Simulation summary

monoclinic Cs2MnI4 [P21/m, #11]
functional: r2SCAN meta-GGA
largest atomic moment: 4.41 μB
magnetisation: 0.00 T
lead of parallel spins over the best other order: -1 meV per magnetic atom

orthorhombic Li2CrTiO4 [Imma, #74]
functional: r2SCAN+U
largest atomic moment: 2.40 μB
magnetisation: 0.32 T
lead of parallel spins over the best other order: -53 meV per magnetic atom

triclinic Mn4NF5 [P-1, #2]
functional: r2SCAN+U
largest atomic moment: 4.18 μB
magnetisation: 0.00 T
lead of parallel spins over the best other order: -102 meV per magnetic atom

NbCo3Rh6 [C2/m]
functional: r2SCAN meta-GGA
largest atomic moment: 2.24 μB
magnetisation: 0.76 T
size of the spin polarisation at Fermi level: 25 %
lead of parallel spins over the best other order: 7 meV per magnetic atom

Tl2VO3 [I4mm]
functional: r2SCAN+rVV10
largest atomic moment: 0.66 μB
magnetisation: 0.00 T
lead of parallel spins over the best other order: -7.3 meV per magnetic atom

trigonal Gd2CCl2 [P3m1, #156]
functional: r2SCAN+rVV10
largest atomic moment: 6.97 μB
magnetisation: 0.00 T
lead of parallel spins over the best other order: -2 meV per magnetic atom

Au2ReBr6 [I4/m]
functional: r2SCAN+rVV10
largest atomic moment: 1.86 μB
magnetisation: 0.00 T
lead of parallel spins over the best other order: -14 meV per magnetic atom

CuFeVO5 [C2/c]
functional: r2SCAN+rVV10
largest atomic moment: 3.81 μB
magnetisation: 0.00 T
lead of parallel spins over the best other order: -56 meV per magnetic atom

orthorhombic YMnCo4 [Cmmm, #65]
functional: r2SCAN meta-GGA
largest atomic moment: 3.62 μB
magnetisation: 1.31 T
size of the spin polarisation at Fermi level: 58 %
lead of parallel spins over the best other order: 93 meV per magnetic atom

BaLaCu4O8 [Pmmm]
functional: r2SCAN meta-GGA
remark: the magnetic order is undecided
largest atomic moment: 0.33 μB
magnetisation: 0.06 T
size of the spin polarisation at Fermi level: 95 %
lead of parallel spins over the best other order: 1 meV per magnetic atom

orthorhombic MgVSiO4 [Pnma, #62]
functional: r2SCAN meta-GGA
largest atomic moment: 2.19 μB
magnetisation: 0.00 T
lead of parallel spins over the best other order: -148 meV per magnetic atom

monoclinic vanadium dioxide [P21/c, #14]
functional: r2SCAN+U
largest atomic moment: 0.80 μB
magnetisation: 0.35 T
lead of parallel spins over the best other order: 14 meV per magnetic atom

tetragonal Mn2RhGe [P4/mmm, #123]
functional: r2SCAN meta-GGA
largest atomic moment: 3.75 μB
magnetisation: 0.00 T
size of the spin polarisation at Fermi level: 0.0 %
lead of parallel spins over the best other order: -59.1 meV per magnetic atom

trigonal CrMoCl6 [P-31m, #162]
functional: DFT (PBE)
largest atomic moment: 2.40 μB
magnetisation: 0.00 T
lead of parallel spins over the best other order: -149 meV per magnetic atom

tetragonal BeCoF5 [P4/n, #85]
functional: r2SCAN meta-GGA
largest atomic moment: 3.07 μB
magnetisation: 0.00 T
lead of parallel spins over the best other order: -56 meV per magnetic atom

hexagonal Sc2MnFe3 [P63/mmc, #194]
functional: r2SCAN meta-GGA
largest atomic moment: 3.16 μB
magnetisation: 0.00 T
size of the spin polarisation at Fermi level: 0.0 %
lead of parallel spins over the best other order: -32 meV per magnetic atom

orthorhombic CrPdAu3 [Cmcm, #63]
functional: r2SCAN meta-GGA
largest atomic moment: 3.48 μB
magnetisation: 0.00 T
size of the spin polarisation at Fermi level: 0.0 %
lead of parallel spins over the best other order: -376 meV per magnetic atom

triclinic NiRhF7 [P-1, #2]
functional: r2SCAN+U
largest atomic moment: 1.65 μB
magnetisation: 0.00 T
lead of parallel spins over the best other order: -9.1 meV per magnetic atom

AgRuO3 [R-3]
functional: vdW-DF-cx
largest atomic moment: 0.82 μB
magnetisation: 0.00 T
size of the spin polarisation at Fermi level: 0.0 %
lead of parallel spins over the best other order: -22 meV per magnetic atom

orthorhombic V2Cl5F [Fdd2, #43]
functional: r2SCAN meta-GGA
largest atomic moment: 1.54 μB
magnetisation: 0.00 T
lead of parallel spins over the best other order: -4.2 meV per magnetic atom

monoclinic NaMnH3 [C2/m, #12]
functional: r2SCAN meta-GGA
largest atomic moment: 3.55 μB
magnetisation: 0.00 T
lead of parallel spins over the best other order: -66 meV per magnetic atom

rhombohedral CoCr2O7 [R-3c, #167]
functional: r2SCAN+U
remark: the magnetic order is undecided
largest atomic moment: 2.58 μB
magnetisation: 0.00 T
lead of parallel spins over the best other order: 0.0 meV per magnetic atom

tetragonal Ba3FeIrO7 [I4mm, #107]
functional: r2SCAN meta-GGA
remark: the magnetic order is undecided
largest atomic moment: 3.55 μB
magnetisation: 0.00 T
size of the spin polarisation at Fermi level: 0.0 %
lead of parallel spins over the best other order: -0.8 meV per magnetic atom

Mn2GeO4 [I-42m]
functional: r2SCAN+U
largest atomic moment: 4.09 μB
magnetisation: 0.00 T
lead of parallel spins over the best other order: -47.8 meV per magnetic atom

rhombohedral NiMnCl6 [R-3, #148]
functional: r2SCAN+rVV10
largest atomic moment: 2.91 μB
magnetisation: 0.00 T
lead of parallel spins over the best other order: -6 meV per magnetic atom

tetragonal Ce3Ga2B12 [I4/mmm, #139]
functional: r2SCAN meta-GGA
remark: the magnetic order is undecided
largest atomic moment: 0.94 μB
magnetisation: 0.00 T
size of the spin polarisation at Fermi level: 0.0 %
lead of parallel spins over the best other order: -2 meV per magnetic atom

tetragonal Co2PdPt [P4/mmm, #123]
functional: r2SCAN meta-GGA
largest atomic moment: 2.23 μB
magnetisation: 1.09 T
size of the spin polarisation at Fermi level: 59 %
lead of parallel spins over the best other order: 68 meV per magnetic atom

Li2Ni3F12 [R-3]
functional: r2SCAN+U
remark: the magnetic order is undecided
largest atomic moment: 1.71 μB
magnetisation: 0.14 T
lead of parallel spins over the best other order: 0.0 meV per magnetic atom

monoclinic Cu3Mn2O5F [Cm, #8]
functional: r2SCAN+rVV10
largest atomic moment: 3.35 μB
magnetisation: 0.60 T
size of the spin polarisation at Fermi level: 100 %
lead of parallel spins over the best other order: 57.7 meV per magnetic atom

orthorhombic FeGeP [Pmn21, #31]
functional: r2SCAN meta-GGA
largest atomic moment: 0.99 μB
magnetisation: 0.00 T
size of the spin polarisation at Fermi level: 0.0 %
lead of parallel spins over the best other order: -9 meV per magnetic atom

Ba3MnGe [P4/nmm]
functional: r2SCAN meta-GGA
largest atomic moment: 3.96 μB
magnetisation: 0.04 T
size of the spin polarisation at Fermi level: 19 %
lead of parallel spins over the best other order: -104.3 meV per magnetic atom

cubic CoCrTe [F-43m, #216]
functional: r2SCAN meta-GGA
largest atomic moment: 3.47 μB
magnetisation: 0.67 T
size of the spin polarisation at Fermi level: 100 %
lead of parallel spins over the best other order: 71 meV per magnetic atom